First-principles data

Ge(001)-(2×1), bare except at the reaction site, reaction H* + Cl* → HCl(g) (recombinative desorption) at the two atoms of one dimer (Ge-H and Sn-Cl), surface supercell of 2.56 nm²; rev-vdW-DF2//r2SCAN+rVV10 (remark: r2SCAN+rVV10 missed its lab check on barriers; the reference surface relaxed to a lower form); activation energy barrier (Ea) 1.35 eV; backward barrier from the adsorbed products 0.10 eV; energetic span of the reaction path, desorption included (largest rise from any state to a later one) 1.40 eV
amorphous 1:1:4 indium-gallium-zinc oxide, Ga atom (bonded to 4 O at 1.82 to 1.88 Å) (the higher in coupling of 2 such), quenched sample no. 4, free of defects; r2SCAN meta-GGA (remark: such values missed their lab check; a learned potential made the glass); ⁷¹Ga quadrupolar coupling constant C_Q 13.3 MHz; quadrupolar asymmetry 0.58
reaction Ti(CH3CH(CH3)O)(CH3C(CH3)O)* → Ti(CH3CH(CH3)O)* + CH3C(CH3)O* on Al-terminated Al3Ti(110); harmonic transition-state theory on RPBE//rev-vdW-DF2 (remark: the saddle has no imaginary mode on a rigid slab); log10 kb (s⁻¹ per site, unit coverages) at 300 °C 8.5
gaseous n-C3F7, name: heptafluoropropyl radical; ωB97X-D3(BJ); ZPE 1.015 eV